In4As2NP (space group Cm)
functional: r2SCANh
calculated min. direct gap: 0.196 eV

MgBaPH (space group P63mc), -3% biaxial strain in the (0001) plane
functional: DD-RSH-CAM
calculated min. direct gap: 2.586 eV

Zn3BeO4 (space group I-42m), at 5 GPa
functional: HSE06
calculated min. direct gap: 3.463 eV

MgRbSbI6 (space group P312), at 2 GPa
functional: GLLB-SC
calculated min. direct gap: 3.659 eV

Ca4NaB3N6 (space group Im-3m)
functional: rVV10
calculated min. direct gap: 2.644 eV

Cs2LiAlCl6 (space group Fm-3m), +2.25% biaxial strain in the (111) plane
functional: PBEsol
calculated min. direct gap: 3.861 eV

KLiCu2Br4 (space group I222), -0.5% uniaxial strain along [010]
functional: HSE06
calculated min. direct gap: 4.314 eV

WMgO4 (space group C2/c)
functional: HSE06
calculated min. direct gap: 5.316 eV
lab value: WMgO4 (wolframite, P2/c): band gap = 4.06 eV (direct, optical absorption)